{"formula": "SrV6O11", "sg": "Ama2, #40", "xc": "r2SCAN+U", "incompressibility [GPa]": 191}
{"formula": "HfCuSi", "sg": "Pnma, #62", "xc": "r²SCAN", "incompressibility [GPa]": 165}
{"formula": "Sr3As4", "sg": "Fdd2, #43", "xc": "r2SCAN+rVV10", "incompressibility [GPa]": 43}
{"formula": "RbNaTe5", "sg": "Cm, #8", "xc": "r²SCAN", "incompressibility [GPa]": 12}